First-principles data

Formula; System; Theory; Remark; Result
Si–N bond cleavage in Si(NH2)2F-NHSiH3 (silicon nitride cluster model) via acid hydrolysis with aqueous H3O⁺; 1 further explicit water, etchant at 1 mol/L, an alternative to the lowest path found, associative path; r2SCAN-D4/SMD//B3LYP-D4; "this method missed its lab check; with so few waters the separated reactants lie too high, so the etchant seems too reactive; ωB97M-V's Si-N barriers are far below those from measured etch rates"; Δ‡G at 25 °C (greatest increase from the reactants or any preceding local minimum) 71.4 kJ/mol
gas-phase electron–InFCl2 collision process yielding the InCl2⁺ fragment ion, a neutral F atom and 2 free electrons; -; ωB97M-V//ωB97X-D3(BJ); not checked against measurements; thermodynamic threshold (T = 0 K) 12.58 eV